ZrRuNiZn in F-43m | optB88-vdW | density of states within about 0.2 eV of the Fermi level: 0.340 states/eV per atom | mean Fermi velocity: 3.497 10⁵ m/s